When RuNi8 [I4/mmm, No. 139] is calculated with PBEsol+DMFT, the maximum long-time d-shell magnetic moment in the paramagnetic phase is 0.442 μ_B, the largest instantaneous d-shell moment m_inst is 1.581 μ_B and the QP mass enhancement is 1.853.
When Y3Si5N9O [Pbcm, No. 57] is calculated with HSE06, the theoretical smallest valence-to-conduction band gap at the same k-point is 4.341 eV.
When YSc4Ru5 [P4/mmm, No. 123] is calculated with PBEsol (remark: doubtful), the DOS within ~0.2 eV of EF is 0.981 states/eV per atom.
We ran PBEsol+D3 on ordered NaBr0.5I0.5 [P4/mmm, No. 123] and found that its V/N is 28.6 A^3/atom.
When ordered Sn0.5Ge0.5Si2N4 [Pm, No. 6] (-0.5% uniaxial strain parallel to [100]) is calculated with r2SCAN, the directionally averaged hole effective mass (harmonic mean) is 1.407 m_0.
When TiRuNi3Al3 [Amm2, No. 38] is calculated with HSE06, the DOS within ~0.2 eV of EF is 0.364 states/eV per atom.
We ran PBEsol on Ag2Ge4O9 [Pca21] (remark: doubtful) and found that its average electronic part of the relative permittivity is 4.607 and its direction-averaged n(0) is 2.146.
When EuCa2Ga4 [Immm, No. 71] is calculated with PBEsol, the total magnetic moment per atom is 1.00 μB/atom.